Calculated properties

compound & space group & functional & result \\
\hline
V$_7$Se$_8$ & P$\bar{3}$m1, #164 & r²SCAN+D4 & rigidity modulus 56 GPa; Young modulus 137 GPa \\
(100) Cd$_2$PF surface & I4$_1$/amd, #141 & r²SCAN+rVV10 & vacuum work function 4.34 eV \\
NaSrI3 & R-3 & DFT-HSE06 & calculated E$_g$ 4.93 eV \\
IrMoO$_6$ & P2$_1$/c, #14 & DFT-r2SCAN & maximum local magnetic moment 0.56 μB; J$_s$ 0.00 T; spin polarization ratio at the Fermi energy (absolute value) 0.00 %; energy by which FM order is favored over the best competing order -61 meV per magnetic atom \\
CuAsS & Imm2, #44 & DFT-r2SCAN & magnetic moment 0.00 μB per atom \\
Rb$_6$Cu$_2$Pd$_7$S$_{12}$ & P2/m, #10 & DFT-HSE06 & calculated E$_g$ 1.61 eV \\
AlRhO3 & P63/mmc & DFT-r2SCAN & magnetic moment 0.00 μB per atom \\
TiCr$_2$In & P4/nmm, #129 & DFT-r2SCAN & magnetic moment 0.00 μB per atom \\